Calculated properties

| compound | space group | method | calculated VBM–CBM gap [eV] |
|---|---|---|---|
| GaRhTeO6 | P4_2nm | DFT-r2SCAN | 1.04 |
| RuTeSe | P2_13 | G0W0 with spin-orbit coupling | 0.51 |
| ordered In1.5Ga0.5O3 | Cm | DFT-HSE06 | 2.84 |
| Li3TlGa2O6 | P-31m | DFT-HSE06 | 2.99 |